Simulation summary

We ran DFT (r2SCAN) on EuRhGaGe [Pnma] and found that its B_0 is 71 GPa.
When Ba2Ni2SnP (barium nickel tin phosphide) [Cmc2_1, #36] is calculated with DFT (r2SCAN), the maximum magnetic moment on an individual atom is 0.28 Bohr magnetons, the magnetisation μ_0M is 0.00 T, the abs(P(E_F)) is 0.00 % and the energy of the lowest non-ferromagnetic order relative to the ferromagnetic state is -6 meV per magnetic atom.
When chalcopyrite GaAlAs2 is calculated with an optimally tuned hybrid (PBE-based, with a spin-orbit correction), the calculated E_g,dir − E_g,fund (OT hybrid functional) is 0.00 eV.
We ran DFT (r2SCAN) on Ta3CdP2S2 [P-62m] and found that its G is 42 GPa and its Young's modulus E is 110 GPa.